crystal; symmetry; system; functional; remark; formation energy [eV]
monoclinic BiSb3Se3Te3; Cm, #8; neutral antimony-on-selenium antisite defect (Sb_{Se}) (next to 3 Bi and 3 Sb), 30-atom supercell, referenced to the pure elements; PBEsol+D3(BJ); doubtful: it includes the strain energy of another functional's geometry; 1.34